r²SCAN with HSE06 band edges predicts that substitutional Al on the Sn site in tetragonal SnSrO₃ (remark: further charges may be stable) has a (−1/0) level relative to the valence band maximum of 1.20 eV and a (−1/0) level's depth below the conduction band minimum of 2.28 eV.
r²SCAN+rVV10 with HSE06 band edges predicts that As vacancy in Sr3Al2As4 (C2/c) (site 8f at 0.16 0.08 0.57) (remark: further charges may be stable) has a FWHM at 300 K of the luminescence from hole capture by a centre of charge 0 of 0.33 eV.
r²SCAN with HSE06 band edges predicts that substitutional Sb on the Ge site in monoclinic HgAg₂GeS₄ (Pc) (in the growth limit that most favours this defect) (remark: further charges may be stable) has an E_form (EF at midgap) of 0.40 eV.
HSE06 predicts that Se on Cl's site in C13H11ClCuN3 (Cmc21) (remark: further charges may be stable) has a (−1/0) level relative to the valence band maximum of 1.72 eV and a (−1/0) level's depth below the conduction band minimum of 0.76 eV.
DD-RSH-CAM predicts that substitutional Al on the Ti site in TiO₂(B) (crystallographic site 4i, (x, y, z) = (0.19, 0, 0.78)) has a (−1/0) level relative to the valence band maximum of 2.16 eV and a (−1/0) level's depth below the conduction band minimum of 3.32 eV.
r2SCAN predicts that a (011̄2) slab of corundum (Al₂O₃) (outermost layer O, subsurface Al) has an occupied surface-state energy referenced to the valence band top of 0.71 eV, an energy of the lowest unoccupied surface state below the CBM of 1.50 eV and an average surface stress (fxx + fyy)/2 (positive in tension) of 0.7 N/m.
r²SCAN+rVV10 gives a (100) slab of monoclinic SnBa₃P₃ (P2₁/c) (outermost layer Ba, subsurface SnP) an average surface stress (fxx + fyy)/2 (positive in tension) of 0.3 N/m.
HSE06 gives substitutional Al on the Be site in wurtzite BeTe a (−1/+1) level relative to the valence band maximum of 2.29 eV and a (−1/+1) level's depth below the conduction band minimum of 0.63 eV.